CdZn2S3 (Cmc21) by r²SCAN → total magnetic moment per atom 0.0 μB/atom
YMoN3 (C2/c, no. 15) by r²SCAN+rVV10 → total magnetic moment per atom 0.0 μB/atom
L10 PdAu by r²SCAN → total magnetic moment per atom 0.0 μB/atom
Al2TeSe4 (I4/m, no. 87) by HSE → total magnetic moment per atom 0.0 μB/atom
CuPtF6 (P-1, no. 2) by r²SCAN+U (remark: the magnetic order is undecided) → total magnetic moment per atom 0.1 μB/atom
BeSiBiP (Cc, no. 9) by r²SCAN → total magnetic moment per atom 0.0 μB/atom
NaLi2La7Fe2O16 (Cm, no. 8) by r²SCAN → total magnetic moment per atom 0.0 μB/atom
Ni5Cu2Sb (I4/mmm, no. 139) by r²SCAN+rVV10 → total magnetic moment per atom 0.0 μB/atom
Li2Fe3F8 (C2/m, no. 12) by HSE (remark: the magnetic order is undecided) → total magnetic moment per atom 0.9 μB/atom
beta-iron monoboride by r²SCAN → total magnetic moment per atom 0.0 μB/atom [observed: saturation moment per atom = 0.56 μB (extrapolated to 0 K)]
La3Bi2Se (P-3m1, no. 164) by r²SCAN+rVV10 → total magnetic moment per atom 0.0 μB/atom
In5Sn2Bi5 (C2/m, no. 12) by r²SCAN+rVV10 → total magnetic moment per atom 0.0 μB/atom
MgB2O4 (Pbcn) by r²SCAN → total magnetic moment per atom 0.0 μB/atom
Cr2TcS4 (C2/m, no. 12) by r²SCAN (remark: the magnetic order is undecided) → total magnetic moment per atom 0.0 μB/atom
Cr3Ge (Pm-3n) by r²SCAN → total magnetic moment per atom 0.0 μB/atom
LiPd2PtB (P-62m, no. 189) by r²SCAN → total magnetic moment per atom 0.0 μB/atom
TlBiP2Se6 (P21/c, no. 14) by r²SCAN+rVV10 → total magnetic moment per atom 0.0 μB/atom
NaErF4 (I41/amd) by r²SCAN (remark: 4f moments left out) → total magnetic moment per atom 0.0 μB/atom
HgGa4As4S (Cm, no. 8) by HSE → total magnetic moment per atom 0.0 μB/atom
Sr4LaO(BO3)3 (Cm, no. 8) by r²SCAN → total magnetic moment per atom 0.0 μB/atom
LiPd5 (C2/m, no. 12) by r²SCAN (remark: the magnetic order is undecided) → total magnetic moment per atom 0.2 μB/atom
ordered TlTe0.75Se0.25 (I4/mcm, no. 140) by r²SCAN+rVV10 → total magnetic moment per atom 0.0 μB/atom
AgIn3Sb2Te2 (P-4m2) by HSEsol → total magnetic moment per atom 0.0 μB/atom
rhombohedral K2Sn2O3 (R-3m) by r²SCAN → total magnetic moment per atom 0.0 μB/atom